formula & case & method & result \\
\hline
second intermediate in Si–O bond cleavage of Si(OH)F₂-OSiH₃ (SiO₂ cluster model) by H₃PO₄ in water & 4 further explicit waters, etchant at 1 mol/L, associative path; at this point: adduct & ωB97M-V/SMD//B3LYP-D4 & bond order (Wiberg) of the Si–O linkage to the departing fragment 0.42; charge of the central Si in Knizia's intrinsic atomic orbital scheme 1.98 e; partial charge on the leaving oxygen from intrinsic atomic orbital analysis -0.85 e \\
the first intermediate in the aqueous cleavage of the Si-O bond of Si(OSiH3)F2-OSiH3 (a cluster model of SiO2) by acid hydrolysis with H3O⁺ & 4 further explicit waters, etchant at 1 mol/L, associative path; at this point: adduct & ωB97M-V/SMD//B3LYP-D4 & bond order (Wiberg) of the Si–O linkage to the departing fragment 0.66; charge of the central Si in Knizia's intrinsic atomic orbital scheme 1.98 e; partial charge on the leaving oxygen from intrinsic atomic orbital analysis -1.00 e \\
first transition state in the aqueous cleavage of the Si-O bond of SiF3-OHf(OH)3 (a cluster model of a silicate of Hf) by OH⁻ & 3 further explicit waters, etchant at 1 mol/L, associative path; at this point: Si-O forms and H transfer & ωB97M-V/SMD//B3LYP-D4 & bond order (Wiberg) of the Si–O linkage to the departing fragment 0.88; charge of the central Si in Knizia's intrinsic atomic orbital scheme 2.02 e; partial charge on the leaving oxygen from intrinsic atomic orbital analysis -1.00 e; WBI of the forming Si–O bond 0.25 \\
first intermediate in the aqueous cleavage of the Si-O bond of Si(OH)F2-OH by two HF & 3 further explicit waters, etchant at 1 mol/L, its parts already together, associative path; at this point: adduct & ωB97M-V/SMD//B3LYP-D4 & bond order (Wiberg) of the Si–O linkage to the departing fragment 0.68; charge of the central Si in Knizia's intrinsic atomic orbital scheme 2.02 e; partial charge on the leaving oxygen from intrinsic atomic orbital analysis -0.87 e \\
first TS in the Si-O bond-breaking reaction of OH⁻(aq) with the SiO₂ model cluster Si(OH)₃-OSi(OH)₂F & 3 further explicit waters, etchant at 1 mol/L, associative path; at this point: Si-O forms and 2 H transfers & ωB97M-V/SMD//B3LYP-D4 & bond order (Wiberg) of the Si–O linkage to the departing fragment 0.66; charge of the central Si in Knizia's intrinsic atomic orbital scheme 1.88 e; partial charge on the leaving oxygen from intrinsic atomic orbital analysis -1.03 e; WBI of the forming Si–O bond 0.44 \\
the second intermediate in the aqueous cleavage of the Si-O bond of SiF3-OSn(OH)3 (a cluster model of a silicate of Sn) by water (helped by H3PO4) & 3 further explicit waters, etchant at 1 mol/L, associative path; at this point: adduct & ωB97M-V/SMD//B3LYP-D4 & bond order (Wiberg) of the Si–O linkage to the departing fragment 0.76; charge of the central Si in Knizia's intrinsic atomic orbital scheme 1.98 e; partial charge on the leaving oxygen from intrinsic atomic orbital analysis -1.03 e \\
second transition state in the aqueous cleavage of the Si-O bond of SiF3-OGa(OH)2(H2O) (a cluster model of a silicate of Ga) by water (helped by H3PO4) & 3 further explicit waters, etchant at 1 mol/L, associative path; at this point: 2 H transfers & ωB97M-V/SMD//B3LYP-D4 & bond order (Wiberg) of the Si–O linkage to the departing fragment 0.65; charge of the central Si in Knizia's intrinsic atomic orbital scheme 2.01 e; partial charge on the leaving oxygen from intrinsic atomic orbital analysis -0.93 e \\
second intermediate in the aqueous cleavage of the Si-O bond of Si(OH)3-OH by water (helped by F⁻) & 3 further explicit waters, etchant at 1 mol/L, associative path; at this point: adduct & ωB97M-V/SMD//B3LYP-D4 & bond order (Wiberg) of the Si–O linkage to the departing fragment 0.35; charge of the central Si in Knizia's intrinsic atomic orbital scheme 1.87 e; partial charge on the leaving oxygen from intrinsic atomic orbital analysis -0.73 e \\
third intermediate in the aqueous cleavage of the Si-O bond of Si(CH3)2(OH)-OH (a cluster model of a low-k organosilicate) by water & 3 further explicit waters, in pure water, associative path; at this point: adduct & ωB97M-V/SMD//B3LYP-D4 & bond order (Wiberg) of the Si–O linkage to the departing fragment 0.52; charge of the central Si in Knizia's intrinsic atomic orbital scheme 1.68 e; partial charge on the leaving oxygen from intrinsic atomic orbital analysis -0.93 e \\
first transition state in the aqueous cleavage of the Si-O bond of Si(OH)3-OAs(OH)2 (a cluster model of arsenic-doped oxide) by HO2⁻ (keeping its O-O bond) & 3 further explicit waters, etchant at 1 mol/L, associative path; at this point: Si-O forms & ωB97M-V/SMD//B3LYP-D4 & bond order (Wiberg) of the Si–O linkage to the departing fragment 0.72; charge of the central Si in Knizia's intrinsic atomic orbital scheme 1.85 e; partial charge on the leaving oxygen from intrinsic atomic orbital analysis -0.96 e; WBI of the forming Si–O bond 0.24 \\
third saddle point along the aqueous H₂O₂-mediated Si-O bond breaking of SiF₃-OSi(OH)₃ (cluster model for SiO₂), with H₂O₂ keeping its O-O bond & 3 further explicit waters, etchant at 1 mol/L, associative path; at this point: H transfer & ωB97M-V/SMD//B3LYP-D4 & bond order (Wiberg) of the Si–O linkage to the departing fragment 0.42; charge of the central Si in Knizia's intrinsic atomic orbital scheme 1.95 e; partial charge on the leaving oxygen from intrinsic atomic orbital analysis -0.92 e \\
first intermediate in the aqueous cleavage of the Si-O bond of Si(OSiH3)3-OSiH3 (a cluster model of SiO2) by HF with HCl & 3 further explicit waters, etchant at 1 mol/L, its parts already together, associative path; at this point: adduct & ωB97M-V/SMD//B3LYP-D4 & bond order (Wiberg) of the Si–O linkage to the departing fragment 0.51; charge of the central Si in Knizia's intrinsic atomic orbital scheme 1.89 e; partial charge on the leaving oxygen from intrinsic atomic orbital analysis -0.97 e; new-bond Si–F Wiberg index 0.46 \\